Simulation summary

Pt(111)/Pca2_1-Hf0.5Zr0.5O2(111)/Pt(111) junction in short circuit, 6 cation planes thick, ordered alloy, fcc Pt strained to fit the film, abrupt single-domain model, polarization counted from cubic fluorite, with Ta in place of all the outermost cations and 1/2 O added for each outermost cation at its top interface / TASK on r²SCAN+rVV10 geometries (remark: not checked against measurements; an electrode reconstructed; such voltages were far off in lab checks, mostly with the wrong sign) / built-in voltage (ΦBn,top − ΦBn,bottom)/q at D = 0: -0.47 V
short-circuited Pt(111)/wurtzite AlN(0001)/Pt(111) capacitor, 8 cation planes thick, fcc Pt strained to fit the film, abrupt single-domain model, with 1 N added for each outermost cation at its top interface / r²SCAN+rVV10 (remark: not checked against measurements; an electrode reconstructed; such voltages were far off in lab checks, mostly with the wrong sign) / built-in voltage (ΦBn,top − ΦBn,bottom)/q at D = 0: -0.32 V
ferroelectric Pca2_1 Hf0.5Zr0.5O2(001) film sandwiched between Ti-terminated TiN(111) electrodes under short-circuit conditions, 8 cation planes thick, ordered alloy, rock-salt TiN strained to fit the film, abrupt single-domain model, polarization counted from cubic fluorite, with Ti in place of all the outermost cations at its top interface / PBEsol on r²SCAN+rVV10 geometries (remark: not checked against measurements; sensitive to spin; electrons in the film probably pin an interface's barrier; such voltages were far off in lab checks, mostly with the wrong sign) / built-in voltage (ΦBn,top − ΦBn,bottom)/q at D = 0: 0.35 V